{"compound": "partially Cl-substituted H–Si(111), one H per top Si atom before 5.2 H→Cl exchanges per nm²", "system": "one impact of a neutral 25 eV Ar atom, perpendicular incidence, target point 0.1 Å from the highest Si, line 0.10 Å from H lying 1.5 Å above the top and 0.10 Å from Si lying at the top, substrate at 0 K, depth zero at the host's highest atom and negative above it", "method": "r²SCAN molecular dynamics", "remark": "one trajectory, not a mean", "instantaneous projectile kinetic energy (t = 1.2 fs) [eV]": 25.02, "instantaneous projectile kinetic energy (t = 7.1 fs) [eV]": 24.92, "instantaneous projectile kinetic energy (t = 13 fs) [eV]": 23.99, "instantaneous projectile kinetic energy (t = 19 fs) [eV]": 19.70, "instantaneous projectile kinetic energy (t = 22.2 fs) [eV]": 15.24, "instantaneous projectile kinetic energy (t = 26.2 fs) [eV]": 11.51}
{"compound": "restructured bare β-Si3N4(0001) surface", "system": "one impact of a neutral 5 eV O atom, perpendicular incidence, aimed at a spot 0.1 Å from the uppermost Si, trajectory missing an Si 0.6 Å below the top by 0.10 Å and an N at the top by 1.66 Å, substrate temperature 0 K, depths below the highest host atom, negative above it", "method": "r²SCAN molecular dynamics", "remark": "the total energy wasn't well conserved; one trajectory, not a mean", "instantaneous projectile kinetic energy (t = 54.3 fs) [eV]": 1.92, "instantaneous projectile kinetic energy (t = 71.3 fs) [eV]": 0.70, "instantaneous projectile kinetic energy (t = 102.8 fs) [eV]": 0.18, "instantaneous projectile kinetic energy (t = 124.3 fs) [eV]": 1.23, "instantaneous projectile kinetic energy (t = 186.3 fs) [eV]": 0.07, "instantaneous projectile kinetic energy (t = 228.4 fs) [eV]": 0.15}